Computed values

* SnSSe (P63mc), +3% biaxial strain in the (0001) plane, other dimensions held: rev-vdW-DF2 (remark: without LO-TO splitting) top optical phonon 290 cm⁻¹
* ZnGeSe3 (R-3, No. 148): MACE-MPA-0 (machine-learned potential) (remark: without LO-TO splitting) top optical phonon 220 cm⁻¹